Calculated properties

According to RPBE//rev-vdW-DF2, the surface reaction CH₃N(C)CH₂CN(CH₂)CH₃(ads) + O(ads) → CH₃N(C)CH₂CN(CH)CH₃(ads) + OH(ads) on Ni(111) (remark: not checked against measurements) has a ΔE of reaction with adsorbates at infinite separation of 0.21 eV.